Calculated properties

Cd5HgS2Se4 [P3m1], +2.4% biaxial strain in the (0001) plane by PBE => theoretical lowest direct bandgap 0.237 eV
Ca2NiB2O6 [P21/c] by PBE+U => maximum local spin moment 1.770 Bohr magnetons
Cr4ZrMo3N8 [Cm], -3.6% uniaxial strain along [010] by PBEsol => maximum distance from Zr to its first-shell neighbors 2.277 Å, average transverse strain 0.901 %
t-tellurium, biaxially strained by +1.5% in the (10-10) plane, cell otherwise fixed by PBE+D3(BJ) => mean nearest-neighbour (NN) spacing 2.915 Å, shortest bond length from Te to its first coordination sphere 2.915 Å, maximum distance from Te to its first-shell neighbors 2.919 Å
tetragonal Hf2CrMoN4 [P4mm, tetragonal] by PET-OMat-S (machine-learned potential) (remark: not the ground state) => stiffness matrix element C44 59.01 GPa, VRH Poisson's ratio 0.306, polycrystalline P-wave velocity 5.941 km/s, vt (polycrystal) 3.141 km/s, Debye temperature from elastic wave velocities 473.7 K
orthorhombic Cd2HgSe3 [Imm2, orthorhombic] by B3PW91 => theoretical lowest direct bandgap 0.942 eV
tetragonal InGe [I-4m2, tetragonal] by r²SCAN => DOS near EF (about ±0.2 eV) 0.465 states/eV per atom, average vF 10.64 10⁵ m/s
SnGe3Te4 [Pm] by rev-vdW-DF2 => lattice parameter along the a axis 4.573 Å, b lattice parameter 4.267 Å, unit-cell edge length c 11.91 Å, density 6.053 g/cm3, mean nearest-neighbour (NN) spacing 2.814 Å, β (conventional cell) 91.08 deg